Relaxed structures from a DFT study of (CH3)2NNH2 adsorbed on Mo(110) precovered with 2.3 (EtCp) per nm²

They can include metastable forms and reference structures, such as a clean host or a free molecule. Learned potentials proposed many of the starting structures, and made any amorphous part.

A slab (C30H44Mo100N2), relaxed in rev-vdW-DF2 with the first 50 atoms held:
176
Lattice="13.6343 0 0 -4.5448 12.8545 0 0 0 27.5" pbc="T T F"
Mo 0 0 6
Mo 2.727 0 6
Mo 5.454 0 6
Mo 8.181 0 6
Mo 10.907 0 6
Mo -0.909 2.571 6
Mo 1.818 2.571 6
Mo 4.545 2.571 6
Mo 7.272 2.571 6
Mo 9.998 2.571 6
Mo -1.818 5.142 6
Mo 0.909 5.142 6
Mo 3.636 5.142 6
Mo 6.363 5.142 6
Mo 9.089 5.142 6
Mo -2.727 7.713 6
Mo 0 7.713 6
Mo 2.727 7.713 6
Mo 5.454 7.713 6
Mo 8.181 7.713 6
Mo -3.636 10.284 6
Mo -0.909 10.284 6
Mo 1.818 10.284 6
Mo 4.545 10.284 6
Mo 7.272 10.284 6
Mo 0.909 1.286 8.226
Mo 3.636 1.286 8.226
Mo 6.363 1.286 8.226
Mo 9.089 1.286 8.226
Mo 11.816 1.286 8.226
Mo 0 3.856 8.226
Mo 2.727 3.856 8.226
Mo 5.454 3.856 8.226
Mo 8.181 3.856 8.226
Mo 10.907 3.856 8.226
Mo -0.909 6.427 8.226
Mo 1.818 6.427 8.226
Mo 4.545 6.427 8.226
Mo 7.272 6.427 8.226
Mo 9.999 6.427 8.226
Mo -1.818 8.998 8.226
Mo 0.909 8.998 8.226
Mo 3.636 8.998 8.226
Mo 6.363 8.998 8.226
Mo 9.089 8.998 8.226
Mo -2.727 11.569 8.226
Mo 0 11.569 8.226
Mo 2.727 11.569 8.226
Mo 5.454 11.569 8.226
Mo 8.181 11.569 8.226
Mo -1.81 5.133 10.416
Mo 0.894 5.145 10.415
Mo 6.366 5.162 10.441
Mo 2.708 7.699 10.449
Mo 8.179 7.704 10.422
Mo 4.548 10.296 10.426
Mo 0.887 12.842 10.43
Mo 0.016 0.005 10.46
Mo 2.709 0.031 10.453
Mo 8.177 0.012 10.471
Mo 1.81 2.585 10.469
Mo 4.557 2.562 10.462
Mo 7.269 2.598 10.454
Mo 9.993 2.556 10.457
Mo 12.714 2.562 10.464
Mo 3.644 5.125 10.451
Mo 9.113 5.12 10.451
Mo -0.018 7.726 10.462
Mo 5.434 7.732 10.46
Mo 10.903 7.707 10.476
Mo -3.611 10.3 10.456
Mo -0.892 10.284 10.47
Mo 1.839 10.274 10.463
Mo 7.294 10.273 10.475
Mo 6.386 12.842 10.476
Mo 2.722 3.895 12.543
Mo 7.254 6.436 12.512
Mo 9.938 6.361 12.542
Mo 6.36 9.009 12.538
Mo 0.032 11.56 12.541
Mo 11.847 1.244 12.581
Mo 3.649 1.334 12.586
Mo 9.113 1.287 12.615
Mo 8.123 3.782 12.642
Mo 0.002 3.86 12.633
Mo 1.83 6.478 12.589
Mo -2.739 11.543 12.637
Mo 2.736 11.586 12.574
Mo 5.452 11.59 12.562
Mo 6.351 1.21 12.659
Mo 0.937 1.352 12.709
Mo 10.883 3.838 12.749
Mo -0.933 6.398 12.663
Mo 4.492 6.44 12.698
Mo 9.054 8.927 12.696
Mo -1.837 9.025 12.71
Mo 0.93 8.977 12.714
Mo 3.683 9.046 12.704
Mo 8.228 11.571 12.732
Mo 5.459 3.938 12.758
C 7.543 2.251 14.514
C 10.997 5.565 14.549
C 5.204 2.063 14.554
C 6.945 3.657 14.628
C 2.953 6.702 14.62
C 1.754 7.621 14.629
C -2.654 10.287 14.621
C -3.876 11.181 14.643
C -1.166 3.777 14.659
C -0.371 5.027 14.693
C 4.142 7.587 14.709
C 10.458 8.895 14.704
C 2.29 9.002 14.734
C 8.582 10.274 14.688
C 6.442 1.279 14.775
C 5.477 3.505 14.833
C -1.291 6.159 14.781
H 4.243 1.629 14.893
C 11.037 4.104 14.863
H 10.106 6.114 14.903
C 9.011 8.9 14.9
C 3.733 8.971 14.92
H 8.488 2.023 15.028
N 1.128 1.301 15.094
H -0.765 2.887 15.137
H 2.371 3.528 15.125
H 5.09 7.24 15.14
H 7.629 10.605 15.122
H 1.897 0.618 15.239
H 0.247 0.769 15.153
H 7.443 4.439 15.213
H 0.607 5.069 15.174
H -2.582 8.101 15.154
H 1.704 9.812 15.178
H 0.518 11.707 15.157
H 2.915 5.807 15.25
H 0.909 7.34 15.263
H -1.822 10.571 15.278
H -3.858 11.937 15.43
H 10.475 1.471 15.528
H 8.44 6.908 15.528
H -1.111 6.973 15.49
H 4.265 10.962 15.531
H 4.955 4.05 15.624
H 7.163 8.11 15.607
H 5.58 9.802 15.598
H 2.911 12.485 15.68
C 8.241 7.96 15.795
C 4.501 9.919 15.805
C 6.569 0.257 15.882
H 9.26 3.761 16.027
C 2.252 3.122 16.146
C 10.343 3.582 16.105
C 0.796 12.232 16.095
N 1.089 2.256 16.173
C 10.617 2.11 16.419
H 3.188 2.592 16.426
H -0.079 12.824 16.411
H 6.782 0.794 16.831
H 11.655 1.967 16.757
H 2.095 3.949 16.854
H 0.981 11.472 16.87
H 10.685 4.193 16.967
H 9.953 1.743 17.218
C 8.547 8.189 17.282
C 4.229 9.685 17.297
C 0.977 1.558 17.449
H 0.069 0.939 17.458
H 9.611 8.005 17.496
H 3.163 9.83 17.53
H 1.857 0.905 17.648
H 4.499 8.658 17.59
H 8.318 9.226 17.573
H 7.95 7.516 17.916
H 4.812 10.382 17.919
H 0.901 2.301 18.255

A slab (C30H44Mo100N2), relaxed in rev-vdW-DF2 with the first 50 atoms held:
176
Lattice="13.6343 0 0 -4.5448 12.8545 0 0 0 27.5" pbc="T T F"
Mo 0 0 6
Mo 2.727 0 6
Mo 5.454 0 6
Mo 8.181 0 6
Mo 10.907 0 6
Mo -0.909 2.571 6
Mo 1.818 2.571 6
Mo 4.545 2.571 6
Mo 7.272 2.571 6
Mo 9.998 2.571 6
Mo -1.818 5.142 6
Mo 0.909 5.142 6
Mo 3.636 5.142 6
Mo 6.363 5.142 6
Mo 9.089 5.142 6
Mo -2.727 7.713 6
Mo 0 7.713 6
Mo 2.727 7.713 6
Mo 5.454 7.713 6
Mo 8.181 7.713 6
Mo -3.636 10.284 6
Mo -0.909 10.284 6
Mo 1.818 10.284 6
Mo 4.545 10.284 6
Mo 7.272 10.284 6
Mo 0.909 1.286 8.226
Mo 3.636 1.286 8.226
Mo 6.363 1.286 8.226
Mo 9.089 1.286 8.226
Mo 11.816 1.286 8.226
Mo 0 3.856 8.226
Mo 2.727 3.856 8.226
Mo 5.454 3.856 8.226
Mo 8.181 3.856 8.226
Mo 10.907 3.856 8.226
Mo -0.909 6.427 8.226
Mo 1.818 6.427 8.226
Mo 4.545 6.427 8.226
Mo 7.272 6.427 8.226
Mo 9.999 6.427 8.226
Mo -1.818 8.998 8.226
Mo 0.909 8.998 8.226
Mo 3.636 8.998 8.226
Mo 6.363 8.998 8.226
Mo 9.089 8.998 8.226
Mo -2.727 11.569 8.226
Mo 0 11.569 8.226
Mo 2.727 11.569 8.226
Mo 5.454 11.569 8.226
Mo 8.181 11.569 8.226
Mo 1.823 2.588 10.438
Mo 7.277 2.597 10.44
Mo 0.891 5.133 10.448
Mo 9.076 5.162 10.411
Mo -2.735 7.738 10.439
Mo 2.731 7.72 10.444
Mo -3.612 10.292 10.443
Mo -0.881 10.274 10.446
Mo 1.822 10.289 10.445
Mo 4.569 10.29 10.427
Mo 0.895 12.851 10.434
Mo 9.062 12.852 10.434
Mo 8.153 0.02 10.468
Mo -0.903 2.564 10.465
Mo 4.557 2.553 10.47
Mo 10.021 2.57 10.469
Mo 3.632 5.143 10.49
Mo 11.796 5.149 10.476
Mo 6.34 5.172 10.465
Mo 0.01 7.69 10.475
Mo 5.451 7.726 10.454
Mo 8.173 7.717 10.489
Mo 7.293 10.259 10.471
Mo 6.349 12.849 10.454
Mo -1.827 12.853 10.467
Mo 2.74 3.798 12.547
Mo 2.691 11.542 12.536
Mo 5.396 11.59 12.527
Mo 0.946 1.31 12.632
Mo 3.623 1.268 12.582
Mo -0.077 3.822 12.595
Mo 8.154 3.847 12.57
Mo 10.892 3.831 12.584
Mo -0.95 6.421 12.585
Mo 7.228 6.508 12.604
Mo -1.855 8.956 12.623
Mo 3.59 8.963 12.585
Mo -0.007 11.527 12.561
Mo -2.73 11.564 12.577
Mo 8.227 11.648 12.624
Mo 6.314 1.251 12.728
Mo 9.039 1.332 12.714
Mo 5.512 3.865 12.704
Mo 1.762 6.349 12.719
Mo 9.982 6.36 12.687
Mo 4.535 6.462 12.707
Mo 0.929 8.977 12.713
Mo 6.333 9.098 12.687
Mo 11.75 1.249 12.821
Mo 9.082 9.067 12.776
C 8.889 7.346 14.515
C -2.378 7.407 14.481
C -4.11 12.606 14.544
C -0.205 2.021 14.593
C 8.303 2.735 14.607
C 7.078 3.614 14.627
C 3.696 7.856 14.591
C 2.434 8.686 14.605
C -2.907 8.841 14.613
C 8.008 12.688 14.641
C 7.81 1.335 14.704
C 5.917 2.696 14.742
C 3.264 6.449 14.69
C 1.307 7.719 14.717
C 0.951 1.119 14.754
C 10.099 6.493 14.786
C 6.366 1.321 14.94
C 12.172 1.261 14.901
C 1.834 6.365 14.932
H 7.937 6.944 14.929
C 9.265 8.763 14.861
H 3.77 0.174 15.048
H -0.139 3.062 14.956
H -1.454 7.139 15.016
H 4.343 10.927 14.954
H 3.928 5.679 15.101
N 6.435 9.43 15.078
H 7.241 10.077 15.077
H -3.576 11.786 15.053
H 8.416 0.55 15.169
H 4.965 3.023 15.176
H 9.162 3.039 15.209
H 2.304 3.623 15.188
H 7.1 4.521 15.241
H 0.376 8.006 15.215
H 4.496 8.198 15.246
H -2.354 9.581 15.206
H 2.423 9.574 15.247
H 6.825 8.505 15.296
H 7.472 11.964 15.266
H 1.798 1.337 15.402
H 0.23 5.096 15.566
H 1.517 12.175 15.634
H 11.849 4.557 15.732
H 8.864 9.255 15.754
C 5.753 0.344 15.918
C 1.233 5.385 15.909
C 4.237 0.404 16.029
H 9.293 4.912 15.989
C 4.827 10.966 15.951
H 5.489 11.856 15.986
H 10.45 0.993 16.147
C 11.367 1.604 16.131
H 11.029 2.647 16.062
C 2.079 4.138 16.146
C 10.047 5.711 16.082
N 5.538 9.723 16.18
H 3.892 1.398 16.356
C 11.379 5.138 16.542
H 3.037 4.38 16.631
H 4.05 11.08 16.722
H 1.55 3.419 16.789
H -1.558 5.938 16.83
H -0.686 12.517 16.75
H 6.193 0.542 16.918
H 1.09 5.903 16.88
H 9.668 6.391 16.875
C 12.149 1.404 17.436
H 11.252 4.481 17.416
C 6.282 9.743 17.434
H 12.5 0.364 17.533
H -0.598 2.056 17.469
H 7.058 10.541 17.457
H 6.771 8.771 17.593
H 11.525 1.636 18.313
H 5.578 9.917 18.259

A slab (C30H44Mo100N2), relaxed in rev-vdW-DF2 with the first 50 atoms held:
176
Lattice="13.6343 0 0 -4.5448 12.8545 0 0 0 27.5" pbc="T T F"
Mo 0 0 6
Mo 2.727 0 6
Mo 5.454 0 6
Mo 8.181 0 6
Mo 10.907 0 6
Mo -0.909 2.571 6
Mo 1.818 2.571 6
Mo 4.545 2.571 6
Mo 7.272 2.571 6
Mo 9.998 2.571 6
Mo -1.818 5.142 6
Mo 0.909 5.142 6
Mo 3.636 5.142 6
Mo 6.363 5.142 6
Mo 9.089 5.142 6
Mo -2.727 7.713 6
Mo 0 7.713 6
Mo 2.727 7.713 6
Mo 5.454 7.713 6
Mo 8.181 7.713 6
Mo -3.636 10.284 6
Mo -0.909 10.284 6
Mo 1.818 10.284 6
Mo 4.545 10.284 6
Mo 7.272 10.284 6
Mo 0.909 1.286 8.226
Mo 3.636 1.286 8.226
Mo 6.363 1.286 8.226
Mo 9.089 1.286 8.226
Mo 11.816 1.286 8.226
Mo 0 3.856 8.226
Mo 2.727 3.856 8.226
Mo 5.454 3.856 8.226
Mo 8.181 3.856 8.226
Mo 10.907 3.856 8.226
Mo -0.909 6.427 8.226
Mo 1.818 6.427 8.226
Mo 4.545 6.427 8.226
Mo 7.272 6.427 8.226
Mo 9.999 6.427 8.226
Mo -1.818 8.998 8.226
Mo 0.909 8.998 8.226
Mo 3.636 8.998 8.226
Mo 6.363 8.998 8.226
Mo 9.089 8.998 8.226
Mo -2.727 11.569 8.226
Mo 0 11.569 8.226
Mo 2.727 11.569 8.226
Mo 5.454 11.569 8.226
Mo 8.181 11.569 8.226
Mo 0.008 0.009 10.426
Mo 5.474 0.015 10.446
Mo 4.523 2.566 10.448
Mo 9.991 2.564 10.441
Mo 3.64 5.111 10.443
Mo -1.806 5.164 10.444
Mo 0.021 7.721 10.423
Mo 5.461 7.706 10.405
Mo -0.916 10.273 10.442
Mo 7.259 10.264 10.446
Mo 8.201 0.001 10.458
Mo 1.81 2.561 10.468
Mo 7.254 2.602 10.451
Mo 12.71 2.584 10.477
Mo 0.923 5.142 10.456
Mo 9.112 5.128 10.477
Mo 6.362 5.159 10.464
Mo -2.734 7.73 10.467
Mo 2.741 7.697 10.46
Mo 8.197 7.692 10.469
Mo 1.803 10.294 10.454
Mo 4.523 10.285 10.46
Mo 9.974 10.295 10.476
Mo -1.805 12.835 10.472
Mo 6.385 12.839 10.473
Mo 9.114 1.269 12.541
Mo 11.827 1.282 12.541
Mo 0.922 8.944 12.532
Mo -1.835 9.007 12.544
Mo -2.74 11.568 12.543
Mo 6.338 1.238 12.616
Mo 0.927 1.297 12.556
Mo 8.175 3.807 12.572
Mo -0.897 6.399 12.602
Mo 1.829 6.396 12.591
Mo 7.287 6.373 12.59
Mo 4.565 6.515 12.642
Mo 3.6 9.027 12.566
Mo 6.375 9.035 12.585
Mo 3.678 1.228 12.683
Mo 5.467 3.844 12.713
Mo 10.883 3.832 12.732
Mo -0.024 3.882 12.713
Mo 2.761 3.888 12.655
Mo 10.038 6.435 12.722
Mo 9.037 8.973 12.719
Mo -0.014 11.507 12.698
Mo 5.465 11.531 12.717
Mo 2.727 11.597 12.71
Mo 8.217 11.607 12.72
C 3.308 5.419 14.512
C 6.448 0.091 14.639
C 3.937 4.033 14.623
C -0.754 5.266 14.644
C 5.665 5.644 14.559
C -1.957 6.175 14.641
C 7.461 9.268 14.633
C 6.238 10.155 14.626
C 5.188 0.917 14.655
C -1.287 3.879 14.727
C 10.49 5.287 14.738
C 8.628 10.179 14.737
C 1.456 11.528 14.71
C 6.741 11.55 14.723
C -0.483 12.816 14.75
C 5.397 4.21 14.813
C 4.407 6.418 14.758
C 10.901 3.903 14.947
H 6.611 6.073 14.947
C 0.015 11.462 14.918
C 8.184 11.553 14.931
H 8.247 2.874 14.995
H 2.38 5.619 15.074
H 3.218 8.999 15.059
H 2.089 10.745 15.138
H 3.095 0.252 15.173
H -0.703 3.068 15.178
H 3.448 3.232 15.194
H 9.542 5.641 15.161
H -1.917 7.086 15.247
H 5.385 9.862 15.242
H 9.578 9.854 15.178
H 6.136 12.35 15.166
H 7.281 0.42 15.269
H 5.165 1.801 15.294
H 0.092 5.554 15.277
H 7.438 8.365 15.252
H -0.335 9.393 15.363
H 13.083 0.699 15.605
H 10.503 1.918 15.645
H 5.967 3.639 15.55
H -1.746 10.431 15.564
H -3.672 12.514 15.648
C -0.655 10.385 15.736
C 8.875 12.529 15.849
C 10.226 2.954 15.912
C 4.333 7.353 15.942
H 2.191 7.825 15.897
C 3.168 8.332 15.946
C 8.709 3.08 15.986
H 5.283 7.909 16.003
H 8.396 4.086 16.307
H 1.531 3.932 16.64
H 8.283 2.357 16.699
H 0.914 2.272 16.845
H 3.181 8.969 16.846
H 10.646 3.14 16.922
H 4.288 6.74 16.869
H 4.01 4.212 17.174
C -0.348 10.492 17.237
C 1.566 3.041 17.285
C 8.601 12.218 17.329
N 2.935 2.544 17.354
H 0.734 10.416 17.421
H 7.52 12.237 17.536
H 8.976 11.218 17.595
H -0.691 11.453 17.645
H 2.39 0.551 17.684
H -0.845 9.685 17.796
N 3.844 3.505 17.897
H -0.005 0.097 17.992
H 4.073 0.978 18.13
C 3.031 1.322 18.136
H 1.167 3.314 18.289
H 3.411 3.985 18.706
H 2.71 1.466 19.192

A slab (C30H44Mo100N2), relaxed in rev-vdW-DF2 with the first 50 atoms held:
176
Lattice="13.6343 0 0 -4.5448 12.8545 0 0 0 27.5" pbc="T T F"
Mo 0 0 6
Mo 2.727 0 6
Mo 5.454 0 6
Mo 8.181 0 6
Mo 10.907 0 6
Mo -0.909 2.571 6
Mo 1.818 2.571 6
Mo 4.545 2.571 6
Mo 7.272 2.571 6
Mo 9.998 2.571 6
Mo -1.818 5.142 6
Mo 0.909 5.142 6
Mo 3.636 5.142 6
Mo 6.363 5.142 6
Mo 9.089 5.142 6
Mo -2.727 7.713 6
Mo 0 7.713 6
Mo 2.727 7.713 6
Mo 5.454 7.713 6
Mo 8.181 7.713 6
Mo -3.636 10.284 6
Mo -0.909 10.284 6
Mo 1.818 10.284 6
Mo 4.545 10.284 6
Mo 7.272 10.284 6
Mo 0.909 1.286 8.226
Mo 3.636 1.286 8.226
Mo 6.363 1.286 8.226
Mo 9.089 1.286 8.226
Mo 11.816 1.286 8.226
Mo 0 3.856 8.226
Mo 2.727 3.856 8.226
Mo 5.454 3.856 8.226
Mo 8.181 3.856 8.226
Mo 10.907 3.856 8.226
Mo -0.909 6.427 8.226
Mo 1.818 6.427 8.226
Mo 4.545 6.427 8.226
Mo 7.272 6.427 8.226
Mo 9.999 6.427 8.226
Mo -1.818 8.998 8.226
Mo 0.909 8.998 8.226
Mo 3.636 8.998 8.226
Mo 6.363 8.998 8.226
Mo 9.089 8.998 8.226
Mo -2.727 11.569 8.226
Mo 0 11.569 8.226
Mo 2.727 11.569 8.226
Mo 5.454 11.569 8.226
Mo 8.181 11.569 8.226
Mo 10.891 0.003 10.443
Mo 1.806 2.561 10.446
Mo 10.006 2.559 10.425
Mo 12.707 2.559 10.419
Mo 3.644 5.147 10.442
Mo 6.368 5.138 10.436
Mo 2.742 7.716 10.397
Mo -3.622 10.271 10.422
Mo 4.571 10.282 10.442
Mo 7.296 10.294 10.444
Mo 3.633 12.835 10.446
Mo 0.007 -0.001 10.49
Mo 2.748 0.003 10.452
Mo 5.452 0.024 10.451
Mo 7.291 2.546 10.473
Mo 4.532 2.599 10.454
Mo 0.92 5.133 10.452
Mo 9.114 5.125 10.463
Mo -1.818 5.152 10.471
Mo -2.707 7.692 10.5
Mo 0.007 7.715 10.451
Mo 5.443 7.72 10.476
Mo 8.183 7.706 10.475
Mo -0.922 10.287 10.472
Mo 1.813 10.294 10.488
Mo 0.014 3.832 12.538
Mo 1.818 6.43 12.548
Mo 7.312 6.369 12.542
Mo 11.798 1.245 12.648
Mo 0.934 1.286 12.602
Mo 3.6 1.266 12.623
Mo 6.38 1.257 12.579
Mo 5.452 3.836 12.58
Mo 8.112 3.851 12.586
Mo 4.623 6.415 12.595
Mo -1.709 9.01 12.6
Mo 0.908 8.993 12.591
Mo 9.111 8.985 12.615
Mo 5.434 11.478 12.61
Mo 8.191 11.528 12.57
Mo 2.753 11.553 12.607
Mo 9.098 1.248 12.727
Mo 10.879 3.828 12.689
Mo -0.809 6.381 12.74
Mo 10.059 6.403 12.71
Mo 3.569 8.951 12.689
Mo -2.782 11.531 12.709
Mo 2.767 3.886 12.791
Mo 6.412 9.006 12.791
Mo 0.067 11.589 12.78
C 2.34 0.284 14.474
C 9.167 2.977 14.538
C 4.851 8.171 14.495
C 4.096 10.406 14.492
C 3.864 0.251 14.614
C 0.954 3.641 14.637
C 0.017 4.818 14.616
C 2.291 5.545 14.603
C 0.861 6.04 14.61
C 5.627 10.401 14.621
C -1.484 10.89 14.633
C 10.609 1.163 14.707
C 11.418 2.393 14.731
C 9.175 1.514 14.847
C 10.517 3.547 14.798
N 9.262 8.454 14.787
C 3.635 9.008 14.795
C -2.688 11.748 14.809
H 8.267 3.555 14.851
C 2.336 4.1 14.908
H 4.852 7.129 14.881
C 6.061 8.987 14.867
C -0.277 11.713 14.876
H 1.799 1.067 15.028
H 8.239 8.511 14.951
H -1.502 9.867 15.045
H 3.519 11.199 15
H 6.548 0.516 15.05
H 3.06 6.162 15.064
N 9.71 7.072 15.052
H 10.968 0.256 15.192
H 4.386 1.041 15.164
H 12.39 2.419 15.221
H 0.627 2.733 15.158
H 7.726 6.363 15.233
H 6.116 11.154 15.248
H 8.163 11.58 15.223
H -0.866 4.766 15.258
H 0.622 6.869 15.287
H -1.915 7.67 15.278
H 5.096 3.875 15.403
H 9.74 9.1 15.43
H 10.691 4.34 15.528
H 0.94 9.323 15.508
H 0.454 11.465 15.639
H 13.241 0.318 15.804
H 6.604 2.146 15.787
C 8.655 6.391 15.829
H 6.579 8.741 15.807
C 6.906 1.097 15.927
C 10.941 7.15 15.86
C 8.416 0.958 16.029
H 8.966 5.359 16.028
C 8.719 12.096 16.031
H 3.067 2.493 16.133
C 3.066 3.595 16.137
H 11.292 6.133 16.072
H 2.73 7.602 16.136
C 2.929 8.683 16.092
C -3.49 11.575 16.081
H 4.144 12.75 16.159
C 4.494 4.105 16.302
H 4.524 5.197 16.443
C 1.638 9.436 16.358
H -3.491 10.508 16.375
H 1.833 10.51 16.495
H 6.39 0.71 16.82
H 8.476 6.917 16.788
H 10.747 7.673 16.818
H 8.775 1.472 16.947
H 3.642 8.887 16.919
H -2.939 12.078 16.903
H 2.474 3.893 17.03
H 8.185 11.934 16.981
H 4.981 3.643 17.175
H 1.143 9.068 17.27

A slab (C30H44Mo100N2), relaxed in rev-vdW-DF2 with the first 50 atoms held:
176
Lattice="13.6343 0 0 -4.5448 12.8545 0 0 0 27.5" pbc="T T F"
Mo 0 0 6
Mo 2.727 0 6
Mo 5.454 0 6
Mo 8.181 0 6
Mo 10.907 0 6
Mo -0.909 2.571 6
Mo 1.818 2.571 6
Mo 4.545 2.571 6
Mo 7.272 2.571 6
Mo 9.998 2.571 6
Mo -1.818 5.142 6
Mo 0.909 5.142 6
Mo 3.636 5.142 6
Mo 6.363 5.142 6
Mo 9.089 5.142 6
Mo -2.727 7.713 6
Mo 0 7.713 6
Mo 2.727 7.713 6
Mo 5.454 7.713 6
Mo 8.181 7.713 6
Mo -3.636 10.284 6
Mo -0.909 10.284 6
Mo 1.818 10.284 6
Mo 4.545 10.284 6
Mo 7.272 10.284 6
Mo 0.909 1.286 8.226
Mo 3.636 1.286 8.226
Mo 6.363 1.286 8.226
Mo 9.089 1.286 8.226
Mo 11.816 1.286 8.226
Mo 0 3.856 8.226
Mo 2.727 3.856 8.226
Mo 5.454 3.856 8.226
Mo 8.181 3.856 8.226
Mo 10.907 3.856 8.226
Mo -0.909 6.427 8.226
Mo 1.818 6.427 8.226
Mo 4.545 6.427 8.226
Mo 7.272 6.427 8.226
Mo 9.999 6.427 8.226
Mo -1.818 8.998 8.226
Mo 0.909 8.998 8.226
Mo 3.636 8.998 8.226
Mo 6.363 8.998 8.226
Mo 9.089 8.998 8.226
Mo -2.727 11.569 8.226
Mo 0 11.569 8.226
Mo 2.727 11.569 8.226
Mo 5.454 11.569 8.226
Mo 8.181 11.569 8.226
Mo 5.453 0.009 10.441
Mo 1.787 2.565 10.443
Mo 7.26 2.566 10.427
Mo 3.64 5.167 10.428
Mo 9.104 5.151 10.431
Mo -2.719 7.712 10.376
Mo 0 7.708 10.449
Mo 8.191 7.726 10.436
Mo -0.919 10.275 10.441
Mo 4.536 10.261 10.441
Mo 7.25 10.291 10.446
Mo 6.367 12.845 10.424
Mo 4.527 2.58 10.465
Mo 9.996 2.571 10.484
Mo 12.713 2.558 10.462
Mo -1.784 5.124 10.466
Mo 0.928 5.13 10.453
Mo 6.367 5.132 10.486
Mo 2.724 7.72 10.494
Mo 5.474 7.712 10.467
Mo 1.806 10.294 10.497
Mo 9.979 10.289 10.455
Mo -1.806 12.847 10.474
Mo 3.645 12.833 10.469
Mo 9.086 12.852 10.471
Mo -0.903 6.433 12.544
Mo 10.001 6.432 12.547
Mo 9.062 9.021 12.542
Mo 3.628 1.306 12.585
Mo 6.351 1.284 12.551
Mo 9.036 1.298 12.551
Mo 0.96 1.351 12.622
Mo 2.776 3.906 12.64
Mo 5.455 3.852 12.578
Mo 1.725 6.426 12.603
Mo 4.591 6.428 12.647
Mo -1.808 9.006 12.571
Mo 3.636 8.992 12.609
Mo 6.404 9 12.555
Mo 2.745 11.562 12.57
Mo 11.768 1.228 12.695
Mo 10.886 3.907 12.709
Mo 7.341 6.438 12.694
Mo 0.855 9 12.732
Mo -2.726 11.54 12.688
Mo 0.003 11.614 12.745
Mo 5.448 11.561 12.679
Mo 8.197 11.55 12.686
Mo -0.049 3.826 12.795
Mo 8.151 3.821 12.754
C 2.269 2.397 14.536
C 10.146 0.53 14.55
C 0.751 2.466 14.631
C 1.614 4.655 14.561
C 10.186 5.377 14.596
C 8.975 6.27 14.607
C -0.712 9.221 14.633
C -1.975 10.042 14.623
C 9.678 3.98 14.715
C 7.801 5.368 14.724
C -1.545 11.46 14.733
C 11.523 0.962 14.838
H 9.293 1.185 14.823
C 2.782 3.767 14.759
C 0.413 10.188 14.754
C 6.828 11.435 14.794
C 5.447 11.932 14.809
C 7.752 12.575 14.814
C 0.358 3.891 14.879
H 1.612 5.704 14.934
H 3.328 6.267 14.928
N 4.306 6.581 14.919
C 8.231 3.989 14.959
C -0.104 11.538 14.957
H 2.806 1.588 15.055
H 0.225 1.716 15.23
H 5.598 3.016 15.19
H 10.274 3.206 15.21
H 6.875 5.712 15.193
H 11.05 5.688 15.19
H 9.015 7.186 15.207
H 6.362 8.119 15.194
H -0.699 8.301 15.228
H -2.826 9.692 15.217
H 1.372 9.91 15.205
H 7.111 10.47 15.215
H -2.193 12.222 15.185
H 8.745 12.5 15.262
H 3.409 11.912 15.391
H 11.771 1.798 15.494
H 3.59 3.964 15.466
H 4.824 5.899 15.505
N 4.314 7.883 15.57
H 4.205 10.361 15.581
H 1.581 12.697 15.619
H 4.583 0.664 15.745
C 4.355 11.441 15.726
H 7.843 2.05 15.812
C 0.524 12.54 15.892
C 7.603 3.106 16.017
H 12.248 3.795 16.149
C -0.404 4.296 16.119
H -0.615 5.38 16.055
C 5.665 8.128 16.055
C 6.093 3.243 16.156
H 2.332 7.734 16.249
H 5.807 4.259 16.475
H 5.702 9.107 16.547
C 3.34 7.892 16.664
H 5.986 7.351 16.786
H 5.697 2.544 16.908
H 8.076 3.348 16.992
H 3.365 8.876 17.153
C 4.597 11.785 17.203
H 9.243 0.018 17.341
C 0.363 4 17.416
H 1.331 4.525 17.431
H 3.556 7.109 17.422
C 0.415 12.116 17.364
H 0.568 2.923 17.513
H 0.93 11.158 17.535
H 5.525 11.321 17.574
H -0.637 11.988 17.661
H 3.764 11.442 17.838
H 5.414 0.014 18.028
H -0.211 4.319 18.299
